Task: estimate the ωB97M-V//PBE0-D3(BJ) result for the gas-phase reaction Hf(NMe2)3(OtBu) → Hf(NMe2)2(OtBu) + NMe2 (remark: not checked against measurements).
Answer: enthalpy of bond dissociation at 298 K 391.3 kJ mol⁻¹, reaction Gibbs energy, Δ_rG, at T = 298 K and p = 1 bar 334 kJ mol⁻¹, reaction Gibbs energy, Δ_rG, at T = 500 K and p = 1 bar 294 kJ mol⁻¹ and reaction Gibbs energy, Δ_rG, at T = 700 K and p = 1 bar 255 kJ mol⁻¹

Q: What does LAK on r2SCAN geometries give for an O atom (bonded to 3 In and 1 Zn; 3.90 Å from the defect) at interstitial H (charge -1; as a hydroxyl; nearest metals In at 2.5 Å, In at 2.6 Å, In at 2.6 Å, Ga at 2.9 Å and In at 3.0 Å) in a-In–Ga–Zn–O with cation ratio In:Ga:Zn = 1:2:1 (remark: such values missed their lab check; a learned potential made the glass; it may ionize in a larger cell; metals trap two of the electrons, and in HSE06 such forms are almost never as stable as charge +1; includes a lasting rearrangement of the glass)?
A: The ¹⁷O quadrupole coupling C_Q (eQV_zz/h) is -1.51 MHz.

Task: estimate the HSE06 on r2SCAN geometries result for a Ga atom (bonded to 4 O at 1.87 to 1.92 Å) in amorphous phase of InGaZnO4 (270 K/ps quench) (defect-free, quenched sample 2) (remark: such values missed their lab check; a learned potential made the glass).
Answer: ⁷¹Ga C_Q 13.0 MHz

Q: What does HSE06 (partly with r2SCAN force constants) + T-matrix and Boltzmann transport give for a substitutional Y dopant in diamond-cubic germanium [No. 227] (charge +1, Y relaxed off the site, no free-carrier scattering) (remark: the same calculation in r2SCAN missed its lab check on dopants that give free carriers; from a small supercell, whose images affect the defect strongly; rough, as an atom is too loosely held to be harmonic)?
A: The lattice heat conductivity for 1 × 10¹⁷ defects per cubic centimetre at 300 K is 66.1 W/(m·K), the κ_L at 300 K with 1 × 10¹⁸ defects/cm³ is 63.0 W/(m·K), the phononic thermal conductivity at 300 K with 1 × 10¹⁹ defects per cubic centimetre is 48.9 W/(m·K) and the lattice thermal conductivity (LTC) with 1 × 10^20 defects/cm^3 at T = 300 K is 23.5 W/(m·K).

Q: What does RPBE//rev-vdW-DF2 give for the dissociation of adsorbed SiI into adsorbed I and Si on Mo(110) (remark: not checked against measurements)?
A: The surface reaction energy ΔE, each adsorbate in its own cell is -0.91 eV.

Q: What does ωB97M(2)//PBE0-D3(BJ) give for the gas-phase reaction CH2CHCHCH2 → CH2CHCHCH + H (remark: not checked against measurements)?
A: The heat of reaction, ΔH, at 298 K is 470.4 kJ mol⁻¹.

Task: estimate the ωB97M-V/SMD//B3LYP-D4 result for the second transition state of F⁻ attack on the SiGe model cluster Si(GeH3)(OH)2-GeH3 in aqueous solution (Si–Ge cleavage pathway) (3 further explicit waters, etchant at 1 mol/L, associative path; at this point: Si-Ge breaks).
Answer: Wiberg index of the scissile Si–Ge bond to the leaving group 0.38, IAO net charge q(Si) of the central atom 1.48 e and intrinsic atomic orbital (IAO) charge of the departing germanium -0.26 e

Q: What does PBE0-D3(BJ)//ωB97X-D3(BJ) give for the gas-phase dissociative ionization e⁻ + Ir(chd) → Ir + chd⁺ + 2 e⁻ (chd: 1,3-cyclohexadiene) (remark: not checked against measurements; includes a large, rough spin-orbit shift)?
A: The E_th (thermochemical, 0 K) is 10.16 eV.